Simulation summary

At the vdW-DF3-opt2 level, Pd₂S₃ in Pmmn shows a mean atomic volume of 21.1 A^3/atom.
At the DFT (r2SCAN) level, MgHf₇O₆N₆ in Pa3̄ shows a modulus of elasticity in shear of 102 GPa and a tensile modulus of 265 GPa.
At the DFT (r2SCAN) level, BiIn16V15O64 in P1 shows a mean atomic volume of 11.3 A^3/atom.
At the DFT (r2SCAN) level, Hf₂Pt₂N in P3̄m1 shows a magnetization M of 0.00 μB/atom.
According to DFT (r2SCAN), RbTaTeO6 in P-31c has a mean atomic volume of 17.0 A^3/atom.
According to DFT (r2SCAN), AlTcN₂ in C2 has a formation energy from the elements of -0.51 eV/atom.
According to the study of adsorption in HSE06 (starting from r2SCAN's structures), BeAl₂SiAs₄ (100) in I4̄ (slab: large) has a CO adsorption energy (HSE06) of -0.90 eV.
At the DFT (r2SCAN) level, ScMg₄Rh₄Ga in R3̄m shows a mean atomic volume of 15.5 A^3/atom.
According to DFT (r2SCAN), La₂GaSe in Cmcm has a bulk modulus K of 62 GPa.
At the DFT (r2SCAN) level, HgW₂Se₂S₂ in P3̄m1 shows a formation energy from the elements of -0.63 eV/atom.
According to hybrid DFT (HSE06), Na₂Sr(O₂)₂ in C2/m has a magnetization M of 0.00 μB/atom.
According to r2SCAN+rVV10, CsAuTlIn3 in P4/nmm has a bulk modulus K of 24 GPa.
According to DFT (r2SCAN), Nb₁₆Co₁₆GaGe₁₅ in I4̄3m has a magnetization M of 0.00 μB/atom.
At the DFT (r2SCAN) level, ZnBe₂S₃ in P3₁ shows an electron density-of-states effective mass of 2.24 m_e, a DOS effective mass m_d* for holes of 1.67 m_e, a minimum interband spacing to the next-higher band over near-edge electron states of 0.02 eV, an electron effective mass in the lightest direction of 0.54 m_e, an electron effective mass in the heaviest direction of 1.25 m_e and an abs(E_c↑ − E_c↓) of 0.00 eV.
According to r2SCAN+rVV10, ordered Hf₀.₂₅Ti₀.₇₅O₂ (101) in C222 has a surface energy of 1.01 J/m^2.
At the G0W0 with spin-orbit coupling level, Na₃Bi₃Se₄S₂ in P3̄m1 shows a calculated band-gap energy of 1.13 eV.